transition-state theory on HSE06-D3(BJ)//r2SCAN+rVV10 run on α-cristobalite SiO2(101) with 4.9 single silanols per nm², reaction O-SiH2(NHtBu)* + NH2 → O-SiH(NHtBu)* + NH3 (hydrogen abstraction by a radical; following O-H* + SiH2(NHtBu)2 → O-SiH2(NHtBu)* + tBuNH2; the grafted Si is bonded to one O of the surface), 1.63 nm² cell (remark: not checked against measurements; depends by tenths of an eV on whether the radical is hydrogen-bonded; depends on whether the radical takes a hydrogen bond) finished: log10 of the rate constant of crossing the barrier in s⁻¹ (from the adsorbed state, 300 °C) = 10.0, log10 of the rate constant of crossing the barrier in s⁻¹ (from the adsorbed state, 400 °C) = 10.5